formula  symmetry  lab value  method  formation energy from the elements [eV atom⁻¹]
RbB<sub>6</sub> (rubidium hexaboride)  Pm-3m  -  r2SCAN meta-GGA  -0.01
La<sub>2</sub>SbI<sub>2</sub>  R-3m  -  r2SCAN+rVV10  -1.65
PtPd<sub>6</sub>Li  Fm-3m  -  r2SCAN meta-GGA  -0.20
AgCa<sub>2</sub>SbO<sub>6</sub>  P2<sub>1</sub>/m  -  r2SCAN+rVV10  -2.02
RbMgBO3  P213  -  r2SCAN meta-GGA  -2.62
Dy2O3  P-3m1  Dy2O3 (α cubic, Ia-3): formation enthalpy = -1866 kJ/mol  r2SCAN meta-GGA  -3.87
W<sub>4</sub>Ta<sub>3</sub>La<sub>7</sub>O<sub>30</sub>  P-1  -  r2SCAN+rVV10  -3.29
L10 PdAg  P4/mmm  -  r2SCAN meta-GGA  -0.06
Ti<sub>2</sub>SbTe<sub>2</sub>  R-3m  -  r2SCAN+D4  -0.68
Ag<sub>24</sub>S<sub>8</sub>ClF<sub>7</sub>  R3  -  r2SCAN meta-GGA  -0.52
AlB2-type Ga<sub>2</sub>Ba  -  -  r2SCAN+rVV10  -0.58
TlSmS2  R-3m  -  r2SCAN+rVV10  -1.71
Ba9Ca17VO27  P3m1  -  r2SCAN0  -2.95
Nb2NiGe2  C2/m  -  r2SCAN meta-GGA  -0.47
InCuGeS<sub>4</sub>  I-4  -  r2SCAN+rVV10  -0.54
ZnGa2GeN4  P1  -  HSE06 hybrid DFT  -0.39
TbSeI  Pmmn  -  rev-vdW-DF2  -1.70
Al<sub>4</sub>NiMg  Cmcm  -  r2SCAN meta-GGA  -0.25
GaZnAgS<sub>3</sub>  Cm  -  HSE06 hybrid DFT  -0.73
V16PSe15  Cm  -  r2SCAN meta-GGA  -1.03
ordered Ta<sub>0.25</sub>Nb<sub>0.75</sub>C  Cmmm  -  r2SCAN meta-GGA  -0.65
ordered Mg<sub>0.8</sub>Cd<sub>0.2</sub>Te  I-4  -  r2SCAN+rVV10  -0.93
RuBe4Cd3Sn8P16  I-4  -  r2SCAN meta-GGA  -0.18
KAsO3  P212121  -  r2SCAN meta-GGA  -1.66